Simulation summary

| compound | symmetry | case | measured | method | result |
|---|---|---|---|---|---|
| GST-124 (GeSb2Te4) | - | sheet | - | DFT (PBE) | lattice constant a 4.299 Å; mean distance to the nearest neighbour 3.011 Å; height between the outermost atoms 10.88 Å; mean distance from Ge to its 6 nearest neighbours 3.014 Å |
| wurtzite gallium mononitride | - | As(N) center, 1 in 18 | - | DFT (PBEsol) | lattice constant a 3.224 Å; lattice constant c 5.263 Å; mean distance from the doped site to its 4 nearest neighbours 2.264 Å; change in volume per atom 4.259 % |
| 1T-hafnium(IV) selenide | - | As(Se) center, 1 in 18 | - | r²SCAN+D3(BJ) | lattice constant a 3.743 Å; lattice constant c 6.149 Å; mean distance from the doped site to its 3 nearest neighbours 2.635 Å; change in volume per atom -1.700 % |
| TaMoS2Se2 | P3m1 | - | - | PBE+D3(BJ) | lattice constant a 3.290 Å; lattice constant c 12.31 Å |
| ScInAlN3 | Cc | Zn substituting for Al, 1 in 6 | - | DFT (PBE) | lattice constant a 10.33 Å; lattice constant b 5.948 Å; lattice constant c 5.320 Å; mean distance from the doped site to its 4 nearest neighbours 2.033 Å; change in volume per atom 0.871 % |
| Na4BaS2I2 | P4/mmm | Te substituting for I (4-fold site), 12.5% Te | - | DFT (PBEsol) | lattice constant a 5.114 Å; lattice constant c 11.52 Å; mean distance from the doped site to its 4 nearest neighbours 3.538 Å; change in volume per atom -0.495 % |
| Na2HCl | R-3m | Te substituting for Cl, under -0.8% of biaxial strain in the (0001) plane ({111} on the underlying cubic axes), 1 in 7 | - | DFT (PBEsol) | lattice constant a 3.692 Å; lattice constant c 18.95 Å; mean distance from the doped site to its 6 nearest neighbours 2.977 Å; change in volume per atom 2.995 % |
| Co3NiSi8 | Cmmm | Au substituting for Co (site 2 of 2), 1 in 6 | - | DFT (PBEsol) | lattice constant a 7.615 Å; lattice constant b 10.82 Å; lattice constant c 3.810 Å; mean distance from the doped site to its 8 nearest neighbours 2.490 Å; change in volume per atom 4.203 % |
| MgAl2SiO6 | P-3m1 | - | - | PBE+D3(BJ) | lattice constant a 2.906 Å; lattice constant c 13.90 Å |
| SnSb2Te4 | R-3m | As substituting for Te (6-fold site), 1 in 16 | - | rev-vdW-DF2 | lattice constant a 4.327 Å; lattice constant c 41.15 Å; mean distance from the doped site to its 6 nearest neighbours 2.989 Å; change in volume per atom -2.517 % |
| zinc monosulfide (ZnS) | Cm | Cd(Zn) center (site 5 of 5), 1 in 15 | - | DFT (PBEsol) | lattice constant a 6.600 Å; lattice constant b 3.811 Å; lattice constant c 15.74 Å; mean distance from the doped site to its 4 nearest neighbours 2.490 Å; change in volume per atom 1.805 % |
| ordered Cd0.5Zn0.5S | P3m1 | - | - | DFT (PBE) | lattice constant a 4.008 Å; lattice constant c 6.630 Å |
| α-GeTe | R3m | under -1.5% of biaxial strain in the (0001) plane | unstrained GeTe (rhombohedral, R3m): a = 4.164, c = 10.69 Å (298 K, hexagonal axes) | DFT (PBEsol) | lattice constant a 4.100 Å; lattice constant c 10.62 Å |
| indium gallium zinc oxide (InGaZnO4) | R3m | Al(Zn) center, 1 in 4 | - | DFT (PBEsol) | lattice constant a 3.328 Å; lattice constant c 25.68 Å; mean distance from the doped site to its 4 nearest neighbours 1.826 Å; change in volume per atom 0.145 % |
| ordered In0.5Ga0.5S0.5Se0.5 | - | sheet | - | DFT (PBEsol) | lattice constant a 3.776 Å; height between the outermost atoms 5.019 Å |
| NbMoN2 | P6_3/mmc | - | - | DFT (PBE) | lattice constant a 2.889 Å; lattice constant c 11.58 Å |
| lead metagermanate (PbGeO3) | C2/m | - | - | DFT (PBEsol) | lattice constant a 13.51 Å; lattice constant b 3.041 Å; lattice constant c 7.413 Å |
| PtPd2NiSi4 | P4mm | under -2.4% of biaxial strain in the (001) plane | - | DFT (PBEsol) | lattice constant a 3.232 Å; lattice constant c 10.02 Å |
| Mg2Cd | Cmcm | Pb(Mg) center (next to 6 Cd and 6 Mg), 1 in 24 | - | DFT (PBE) | lattice constant a 3.257 Å; lattice constant b 16.12 Å; lattice constant c 5.075 Å; mean distance from the doped site to its 12 nearest neighbours 3.237 Å; change in volume per atom 1.754 % |
| ordered W0.5Mo0.5S2 | P-3m1 | Cl(S) center (site 1 of 4), 4.17% Cl | - | PBE+D3(BJ) | lattice constant a 3.145 Å; mean distance from the doped site to its 3 nearest neighbours 2.509 Å; change in volume per atom -0.298 % |
| GaInO3 | R3 | Zn(In) center (3-fold site), 12.5% Zn | - | DFT (PBEsol) | lattice constant a 5.325 Å; lattice constant c 13.94 Å; mean distance from the doped site to its 3 nearest neighbours 1.914 Å; change in volume per atom -1.426 % |
| MgAl2S2Se2 | R-3m | Bi(Se) center, under -2.4% of biaxial strain in the (0001) plane (on the ordered crystal's own axes), 1 in 8 | - | PBE+D3(BJ) | lattice constant a 3.694 Å; lattice constant c 38.82 Å; mean distance from the doped site to its 3 nearest neighbours 2.733 Å; change in volume per atom 2.691 % |
| ordered K1.5Na1.5BS3 | P-1 | - | - | DFT (PBEsol) | lattice constant a 6.847 Å; lattice constant b 7.032 Å; lattice constant c 8.698 Å |
| Cd3SSeTe | P3m1 | - | - | DFT (PBE) | lattice constant a 4.417 Å; lattice constant c 10.85 Å |